compound & symmetry & case & method & vacuum work function [eV] \\
\hline
(10-10)-oriented ZnPd₂La surface & P6₃/mmc & slab thickness = 11.4 Å & DFT-r2SCAN & 3.3 \\